First-principles data

r2SCAN+rVV10 predicts that Rb3LiPu2S6 in C2/m has a rubidium 4p occupation number per atom of 6.0, an occupied Rb 4p band center relative to the valence band maximum of -10.64 eV, a plutonium 6d occupation number per atom of 2.4, a plutonium 5f occupation number per atom of 5.0, an occupied Pu 5f band center relative to the valence band maximum of -1.31 eV and a sulfur 3p occupation number per atom of 4.7.
r²SCAN gives orthorhombic CmSi₃N₅ in P2₁2₁2₁ a Cm 6d orbital occupancy per atom of 1.3, a centroid of the occupied Cm 6d PDOS (VBM set to zero) of -2.40 eV, a Cm 5f orbital occupancy per atom of 7.1, a centroid of the occupied Cm 5f PDOS (VBM set to zero) of -1.80 eV, a silicon 3p occupation number per atom of 1.1 and an occupied Si 3p band center relative to the valence band maximum of -4.94 eV.
r²SCAN predicts that orthorhombic Zr₅Ti₅Ge₆ in Amm2 has a zirconium 4d occupation number per atom of 3.1, an occupied Zr 4d band centre relative to EF of -2.00 eV, a titanium 3d occupation number per atom of 2.9, an occupied Ti 3d band centre relative to EF of -1.50 eV, a germanium 4s occupation number per atom of 1.3 and an occupied Ge 4s band centre relative to EF of -9.09 eV.
r2SCAN+rVV10 gives orthorhombic AgMgIn₂Te₄ in Fmm2 a silver 4d occupation number per atom of 9.9, an occupied Ag 4d band centre relative to EF of -4.65 eV, an indium 5s occupation number per atom of 1.3, an occupied In 5s band centre relative to EF of -6.14 eV, an indium 5p occupation number per atom of 1.7 and a tellurium 5s occupation number per atom of 1.7.
r2SCAN+rVV10 predicts that TlInPaCl6 in P-31c has a thallium 6s occupation number per atom of 2.0, an occupied Tl 6s band center relative to the valence band maximum of -5.15 eV, a thallium 6p occupation number per atom of 0.6, an indium 5s occupation number per atom of 2.0, an occupied In 5s band center relative to the valence band maximum of -3.24 eV and an indium 5p occupation number per atom of 0.7.
r2SCAN+rVV10 gives triclinic C₅H₈ClN₅O₆ in P1̄ a nitrogen 2p occupation number per atom of 3.6, an occupied N 2p band center relative to the valence band maximum of -6.37 eV, a chlorine 3p occupation number per atom of 1.4 and an occupied Cl 3p band center relative to the valence band maximum of -9.02 eV.
r²SCAN gives tetragonal Y₅Pt₂As in I4/mcm an yttrium 4d occupation number per atom of 2.0, an occupied Y 4d band centre relative to EF of -2.18 eV, a platinum 5d occupation number per atom of 8.9, an occupied Pt 5d band centre relative to EF of -3.77 eV, an arsenic 4s occupation number per atom of 1.6 and an occupied As 4s band centre relative to EF of -11.10 eV.
r²SCAN predicts that hexagonal Ca₆GaN₅ in P6₃/mcm has a gallium 4s occupation number per atom of 0.9, an occupied Ga 4s band center relative to the valence band maximum of -7.74 eV, a gallium 4p occupation number per atom of 1.3, an occupied Ga 4p band center relative to the valence band maximum of -2.75 eV, a nitrogen 2p occupation number per atom of 4.7 and an occupied N 2p band center relative to the valence band maximum of -0.98 eV.
r²SCAN gives tetragonal TiVIn₂ in P4/mmm an indium 5p occupation number per atom of 2.4 and an occupied In 5p band centre relative to EF of -3.30 eV.
r²SCAN predicts that SrIn3 in Pmmn has an indium 5s occupation number per atom of 1.3, an occupied In 5s band centre relative to EF of -5.23 eV, an indium 5p occupation number per atom of 2.2 and an occupied In 5p band centre relative to EF of -2.80 eV.
r²SCAN gives triclinic LiAlSi₂O₆·H₂O in P1 an oxygen 2p occupation number per atom of 5.2 and an occupied O 2p band center relative to the valence band maximum of -2.64 eV.
r²SCAN gives orthorhombic Zr₂CuAs in Amm2 an arsenic 4p occupation number per atom of 3.9 and an occupied As 4p band centre relative to EF of -4.25 eV.
r2SCAN+rVV10 gives monoclinic PdV₂Se₂S₄ in C2/m a palladium 4d occupation number per atom of 8.9, an occupied Pd 4d band centre relative to EF of -3.49 eV, a vanadium 3d occupation number per atom of 3.8, an occupied V 3d band centre relative to EF of -2.79 eV, a selenium 4p occupation number per atom of 4.2 and an occupied Se 4p band centre relative to EF of -3.37 eV.
r²SCAN predicts that paraelectric tin hexathiohypodiphosphate has a tin 5s occupation number per atom of 1.9, an occupied Sn 5s band center relative to the valence band maximum of -4.95 eV, a tin 5p occupation number per atom of 1.5, a phosphorus 3p occupation number per atom of 2.9, a sulfur 3p occupation number per atom of 4.5 and an occupied S 3p band center relative to the valence band maximum of -2.61 eV.
r²SCAN predicts that tetragonal TiCrRh₆ in P4/mmm has a titanium 3d occupation number per atom of 2.7, an occupied Ti 3d band centre relative to EF of -2.50 eV, a chromium 3d occupation number per atom of 4.9, an occupied Cr 3d band centre relative to EF of -2.31 eV, a rhodium 4d occupation number per atom of 8.2 and an occupied Rh 4d band centre relative to EF of -2.97 eV.
r²SCAN gives tetragonal Hf₂TaAl in P4/mmm a hafnium 5d occupation number per atom of 3.1, an occupied Hf 5d band centre relative to EF of -2.05 eV, a tantalum 5d occupation number per atom of 4.1, an occupied Ta 5d band centre relative to EF of -1.75 eV, an aluminum 3p occupation number per atom of 2.4 and an occupied Al 3p band centre relative to EF of -2.86 eV.
r2SCAN+rVV10 predicts that K2ZrSe3 in Cmcm has a potassium 3p occupation number per atom of 6.0, an occupied K 3p band center relative to the valence band maximum of -13.67 eV, a zirconium 4d occupation number per atom of 2.7, a selenium 4p occupation number per atom of 4.8 and an occupied Se 4p band center relative to the valence band maximum of -1.82 eV.
r²SCAN predicts that orthorhombic YScNi₂Zn in Imm2 has an yttrium 4d occupation number per atom of 2.5, an occupied Y 4d band centre relative to EF of -2.32 eV, a scandium 3d occupation number per atom of 1.9, an occupied Sc 3d band centre relative to EF of -1.88 eV, a nickel 3d occupation number per atom of 8.9 and an occupied Ni 3d band centre relative to EF of -2.08 eV.
r2SCAN+rVV10 gives trigonal KSrInCl₆ in P3̄1c a potassium 3p occupation number per atom of 6.0, an occupied K 3p band center relative to the valence band maximum of -10.83 eV, an indium 5s occupation number per atom of 0.8, an occupied In 5s band center relative to the valence band maximum of -5.62 eV, an indium 5p occupation number per atom of 1.4 and a chlorine 3p occupation number per atom of 5.6.
r²SCAN gives orthorhombic Li₂Te₂O₅ (lithium ditellurite) in Pccn a tellurium 5s occupation number per atom of 1.3, an occupied Te 5s band center relative to the valence band maximum of -8.21 eV, a tellurium 5p occupation number per atom of 2.0, an occupied Te 5p band center relative to the valence band maximum of -4.19 eV, an oxygen 2p occupation number per atom of 5.1 and an occupied O 2p band center relative to the valence band maximum of -2.57 eV.
r²SCAN predicts that hexagonal Y₃Ni₁₁Ge₄ in P6₃/mmc has an yttrium 4d occupation number per atom of 2.4, an occupied Y 4d band centre relative to EF of -2.73 eV, a nickel 3d occupation number per atom of 8.9, an occupied Ni 3d band centre relative to EF of -1.89 eV, a germanium 4s occupation number per atom of 1.4 and an occupied Ge 4s band centre relative to EF of -9.54 eV.
r²SCAN gives tetragonal Ni₁₂Ge₃Sb in P4/mmm a nickel 3d occupation number per atom of 8.9, an occupied Ni 3d band centre relative to EF of -2.07 eV, a germanium 4s occupation number per atom of 1.5, an occupied Ge 4s band centre relative to EF of -9.91 eV, a germanium 4p occupation number per atom of 3.0 and an occupied Ge 4p band centre relative to EF of -5.02 eV.
r²SCAN gives orthorhombic Li₂La₂Ge₃ in Cmcm a germanium 4p occupation number per atom of 3.1 and an occupied Ge 4p band centre relative to EF of -2.14 eV.
r²SCAN gives Pu2Ir5B4 in Fmmm a boron 2p occupation number per atom of 2.4 and an occupied B 2p band centre relative to EF of -5.01 eV.